Simulation summary

AgTl₂NaF₆ [R3, rhombohedral] by r2SCAN shifted to the HSE06 gap -> RI at 589 nm (polarization ⊥ c) 1.71, refractive index nc at 589 nm 1.73
C₃H₄N₃ORbS₃ [P1̄, triclinic] by DFT (r2SCAN) -> band gap Eg neglecting spin-orbit coupling (r2SCAN) 2.47 eV
CrCoO₃ [R3̄, rhombohedral] by r2SCAN+U -> average volume per atom 9.1 Å^3/atom
AlAgLi₂ [F4̄3m, cubic] by DFT (r2SCAN) -> bulk modulus B 54 GPa
Na3Ce2NpS6 [C2/m] by DFT (r2SCAN) -> energy offset ΔE to the next same-spin valence band 0.00 eV, energy spacing ΔE between the α- and β-spin valence-band tops 2.19 eV
NiScB₄ [Pbam, orthorhombic] by DFT (r2SCAN) -> DOS(EF) 0.30 per eV per atom
GaPtV₆ [Amm2, orthorhombic] by DFT (r2SCAN) -> mean net atomic charge of V from Bader analysis 0.52 e, mean net atomic charge of Pt from Bader analysis -2.13 e, mean net atomic charge of Ga from Bader analysis -0.96 e
InCuTm [P6̄2m, hexagonal] by DFT (r2SCAN) -> mean net atomic charge of Tm from Bader analysis 1.52 e, mean net atomic charge of Cu from Bader analysis -1.05 e, mean net atomic charge of In from Bader analysis -0.48 e
Ni₅Li₃OF₁₁ [P1, triclinic] by r2SCAN+U -> on-site magnetic moment m_O 0.06 μ_B
V4W [R-3m] by DFT (r2SCAN) -> bare Drude plasma energy 5.47 eV, smallest principal Drude plasma energy ħω_p 4.98 eV, energy of the lowest-lying plasmon 10.77 eV, solar-weighted absorptance of an optically thick sample 36 %, T_lum (film thickness 10 nm) 19 %, hyperbolic bandwidth 0.00 eV
Li2La3In4 [C2/m] by DFT (r2SCAN) -> ρλ figure of merit along the worst transport axis 133 ×10⁻¹⁶ Ω m²
Mn₃CoLi₄O₈ [C2/m, monoclinic] by r2SCAN+U shifted to the HSE06 gap -> refractive index n at 23° from [100] (λ = 589 nm) 2.20, n(589 nm) at 59° from c 2.39, b-axis refractive index at 589 nm 2.42
Al₃Ti₄Hf₂C₃ [C2/c, monoclinic] by DFT (r2SCAN) (remark: metallic, and in good metals electrons carry most of the heat) -> B/G 1.26, longitudinal acoustic velocity 6.76 km/s, shear-wave speed cs 4.20 km/s, mean sound velocity vm 4.63 km/s, θD 565 K, lower limit of lattice thermal conductivity 1.4 W/(m·K)
ordered In₀.₈Ga₀.₂Br [I4/m, tetragonal] by r2SCAN+rVV10 -> principal component of the electric field gradient at the indium site 3.15 ×10²¹ V/m², In-site field-gradient asymmetry parameter 0.88, absolute value of eQV_zz/h at the indium nucleus 58.7 MHz, position of the highest-frequency peak in the indium NQR spectrum 9.15 MHz, principal component of the electric field gradient at the gallium site 1.66 ×10²¹ V/m², Ga-site field-gradient asymmetry parameter 0.00
In₃Ca₂ [Fdd2, orthorhombic] by DFT (r2SCAN) -> plasma frequency 3.18 eV, root mean square (RMS) electron velocity on the Fermi surface 5.28 ×10⁵ m/s, resistivity–mean free path product (ρλ) 27.8 ×10⁻¹⁶ Ω m², lowest free-carrier plasma energy 2.82 eV, largest principal plasma frequency 3.71 eV, ρλ product along the best axis 22.8 ×10⁻¹⁶ Ω m²
SnGaSbO₆ [P3̄1c, trigonal] by DFT (r2SCAN) -> number of electrons in occupied 5p states per Sn atom 0.9, band center ε_5p − E_VBM of occupied Sn states -4.05 eV, number of electrons in occupied 5s states per Sb atom 0.7, band center ε_5s − E_VBM of occupied Sb states -7.85 eV, number of electrons in occupied 5p states per Sb atom 1.1, band center ε_5p − E_VBM of occupied Sb states -4.39 eV